First-principles data

[r²SCAN+SOC] Ba2P (#141), lattice fixed to that of Sr2P: density of electronic states g(E) within roughly 0.2 eV on either side of the Fermi level = 0.591 states/eV per atom
[AM05] Rh5Ni (P4/mmm): density of electronic states g(E) within roughly 0.2 eV on either side of the Fermi level = 1.447 states/eV per atom
[LDA] ZrIr2Zn (#123), +1.5% (110) biaxial strain, out-of-plane dimension fixed: density of electronic states g(E) within roughly 0.2 eV on either side of the Fermi level = 0.228 states/eV per atom, avg. Fermi velocity vF = 5.776 10⁵ m/s, energy difference ΔE with respect to the unstrained lattice = 10.35 meV per atom, mean in-plane stress (negative in compression) = 7.885 GPa
[PBEsol] WRu2Ni (#139): density of electronic states g(E) within roughly 0.2 eV on either side of the Fermi level = 1.063 states/eV per atom, avg. Fermi velocity vF = 3.946 10⁵ m/s
[HSE06] Ti3Zn2Ga (#123), biaxially strained by -0.75% in the (001) plane: density of electronic states g(E) within roughly 0.2 eV on either side of the Fermi level = 0.682 states/eV per atom, energy difference ΔE with respect to the unstrained lattice = 0.881 meV per atom, mean in-plane stress (negative in compression) = -1.425 GPa
[r²SCAN+rVV10+SOC] Pb2Ge3C (#8), P = 2 GPa: density of electronic states g(E) within roughly 0.2 eV on either side of the Fermi level = 0.097 states/eV per atom
[BEEF-vdW] SrZn2 (#191): density of electronic states g(E) within roughly 0.2 eV on either side of the Fermi level = 0.739 states/eV per atom, avg. Fermi velocity vF = 5.711 10⁵ m/s, directionally averaged bare plasma frequency = 5.712 eV, unscreened plasma energy in the basal plane = 5.983 eV, intraband plasma frequency ωp (E ∥ c) = 5.126 eV, (ρλ)_avg over directions = 11.06 10⁻¹⁶ Ω m²
[mBEEF] Hf4CB3 (#123): density of electronic states g(E) within roughly 0.2 eV on either side of the Fermi level = 0.393 states/eV per atom